Computed values

Crystal & Space group & System & Method & Remark & Isotropic hyperfine interaction with the ²⁹Si nucleus [MHz] & Anisotropic part b of the silicon-29 hyperfine interaction (where A∥ = a + 2b) [MHz] \\
\hline
4H-SiC & P6_3mc & S–N complex (S_C–N_i), 4H polytype, charge 0, spin 1/2, on the hexagonal site of C, about C1 symmetry, nucleus: Si with 3 C at 1.84 to 1.88 Å, 1 S at 2.14 Å and 1 Si at 2.63 Å, with the most spin & HSE06 hybrid DFT & this charge is never the stable one; the isotropic part lacks core polarization & -109 & -29.5 \\
Si & - & Au on a lattice site complexed with interstitial vanadium, charge 0, spin 1, about C3v symmetry, nucleus: Si with 4 Si at 2.36 to 2.42 Å and 1 V at 2.74 Å, 2.74 Å from the atom with the most spin, mean of 3 alike & PBEsol on HSE06 geometries & the isotropic part lacks core polarization & 1.65 & -4.20 \\